DFT-PBEsol run on a 2-atom Bi cluster on Mo(110), lowest form found, unreacted with the surface (remark: the same calculation in r2SCAN+rVV10 missed its lab check) finished: energy released per atom when isolated adatoms aggregate into the cluster (positive if exothermic) = -0.04 eV, energy cost of splitting off one atom as an isolated adatom = -0.08 eV, average binding energy per atom of the supported cluster, free-atom reference (positive = bound) = 4.60 eV
r2SCAN+rVV10 run on Ir_4 cluster on β-Si3N4(10-10) with 4.5 NH2 and 4.5 NH groups per nm², minimum-energy configuration found, non-reacted with the surface (remark: this method missed its lab check; an atom lies within the surface; a lower flat form between the capping groups may have been missed; rests on an intact structure that is metastable against reacting with the surface) finished: energy released per atom when isolated adatoms aggregate into the cluster (positive if exothermic) = 1.96 eV
RPBE run on 4-atom Ir cluster on TiN(111), with a full layer of O in the places of the next N, and H on one O in three, minimum-energy configuration found, non-reacted with the surface (remark: the same calculation in r2SCAN+rVV10 missed its lab check; a larger cell may hold a lower, longer shape; rests on an intact structure that is metastable against reacting with the surface; an idealized termination) finished: energy released per atom when isolated adatoms aggregate into the cluster (positive if exothermic) = 2.86 eV, energy cost of splitting off one atom as an isolated adatom = 4.31 eV, excess energy per atom relative to the bulk metal = 2.92 eV, average binding energy per atom of the supported cluster, free-atom reference (positive = bound) = 3.61 eV
r2SCAN+rVV10 run on 2-atom Cu cluster on the bare RuAl(110) surface, minimum-energy configuration found, non-reacted with the surface (remark: this method missed its lab check; the program warned about an electronic state; the slab's magnetism may be an artefact; a cluster changed between flat and heaped in this method) finished: energy released per atom when isolated adatoms aggregate into the cluster (positive if exothermic) = 0.15 eV, energy cost of splitting off one atom as an isolated adatom = 0.30 eV, excess energy per atom relative to the bulk metal = 0.51 eV, average binding energy per atom of the supported cluster, free-atom reference (positive = bound) = 3.63 eV
DFT-PBEsol run on 5-atom molybdenum nucleus on clean θ-TaN(0001) (Ta-terminated), minimum-energy configuration found, non-reacted with the surface (remark: the same calculation in r2SCAN+rVV10 missed its lab check) finished: energy released per atom when isolated adatoms aggregate into the cluster (positive if exothermic) = 0.54 eV, energy cost of splitting off one atom as an isolated adatom = 0.44 eV, excess energy per atom relative to the bulk metal = 0.68 eV, average binding energy per atom of the supported cluster, free-atom reference (positive = bound) = 6.44 eV, E_3 + E_2 − EN (adsorbed clusters, N the total number of atoms) = 0.52 eV
r2SCAN+rVV10 run on cluster of 3 Ru atoms on Ru(0001), minimum-energy configuration found, non-reacted with the surface (remark: this method missed its lab check) finished: energy released per atom when isolated adatoms aggregate into the cluster (positive if exothermic) = 0.33 eV, energy cost of splitting off one atom as an isolated adatom = 0.76 eV, excess energy per atom relative to the bulk metal = 1.08 eV, average binding energy per atom of the supported cluster, free-atom reference (positive = bound) = 5.59 eV
HSE06+D3(BJ)//r2SCAN+rVV10 run on Ta_2 cluster on monolayer WS2, minimum-energy configuration found, non-reacted with the surface (remark: the same calculation in r2SCAN+rVV10 missed its lab check; a much lower form may have been missed; rests on an intact structure that is metastable against reacting with the surface) finished: energy released per atom when isolated adatoms aggregate into the cluster (positive if exothermic) = 1.23 eV, energy cost of splitting off one atom as an isolated adatom = 2.45 eV, average binding energy per atom of the supported cluster, free-atom reference (positive = bound) = 3.52 eV
rev-vdW-DF2 run on supported Au_6 cluster on 1L HfS2 (1T polytype), minimum-energy configuration found, non-reacted with the surface (remark: the same calculation in r2SCAN+rVV10 missed its lab check; rests on an intact structure that is metastable against reacting with the surface) finished: energy released per atom when isolated adatoms aggregate into the cluster (positive if exothermic) = 1.12 eV, energy cost of splitting off one atom as an isolated adatom = 1.33 eV
DFT-PBEsol run on a 3-atom Cu cluster on chlorinated monoclinic HfO2(-111), with 2.3 terminal Cl and 6.9 bridging Cl per nm², lowest form found, including any reaction with the surface (remark: the same calculation in r2SCAN+rVV10 missed its lab check; it reacts with the surface, and a lower structure may well be missing; the program warned about an electronic state) finished: energy released per atom when isolated adatoms aggregate into the cluster (positive if exothermic) = 0.66 eV, excess energy per atom relative to the bulk metal = 1.46 eV, average binding energy per atom of the supported cluster, free-atom reference (positive = bound) = 2.62 eV
DFT-PBEsol run on 3-atom W cluster on single-layer hexagonal BN, minimum-energy configuration found, non-reacted with the surface (remark: the same calculation in r2SCAN+rVV10 missed its lab check; a cluster changed between flat and heaped in this method) finished: energy released per atom when isolated adatoms aggregate into the cluster (positive if exothermic) = 3.93 eV, energy cost of splitting off one atom as an isolated adatom = 6.27 eV, excess energy per atom relative to the bulk metal = 4.90 eV, average binding energy per atom of the supported cluster, free-atom reference (positive = bound) = 4.25 eV
DFT-PBEsol run on Zn2 cluster adsorbed on Si(111) with 1 ML H (H to top Si atom ratio of 1:1), minimum-energy configuration found, non-reacted with the surface (remark: the same calculation in r2SCAN+rVV10 missed its lab check) finished: energy released per atom when isolated adatoms aggregate into the cluster (positive if exothermic) = 0.11 eV, energy cost of splitting off one atom as an isolated adatom = 0.21 eV, excess energy per atom relative to the bulk metal = 1.40 eV, average binding energy per atom of the supported cluster, free-atom reference (positive = bound) = 0.18 eV
RPBE run on a 4-atom Cu cluster on bare TiC(100), lowest form found, unreacted with the surface (remark: the same calculation in r2SCAN+rVV10 missed its lab check) finished: energy released per atom when isolated adatoms aggregate into the cluster (positive if exothermic) = 0.61 eV, energy cost of splitting off one atom as an isolated adatom = 0.87 eV, excess energy per atom relative to the bulk metal = 0.63 eV, average binding energy per atom of the supported cluster, free-atom reference (positive = bound) = 2.41 eV, E_2 + E_2 − EN (adsorbed clusters, N the total number of atoms) = 1.22 eV